Simulation summary

GaN(0001), with OH on three in four of the top Ga atoms and H2O on the rest, 1.05 nm² cell by HSE06//r2SCAN+rVV10 (remark: the polar slab has an unscreened field) => highest occupied level of the slab's upper half (relative to vacuum) -7.14 eV, lowest unoccupied level of the slab's upper half (relative to vacuum) -2.93 eV
Si0.5Ge0.5(100)-(2×1), with one Cl on each dimer atom, after replacing 6.5 Cl per nm² by F, 1.23 nm² cell by r2SCAN+rVV10 (remark: a rebuilt layer, which a real surface needn't reach; one random arrangement of the alloy; this method missed its lab check on level shifts) => highest occupied level of the slab's upper half (relative to vacuum) -5.84 eV, lowest unoccupied level of the slab's upper half (relative to vacuum) -5.21 eV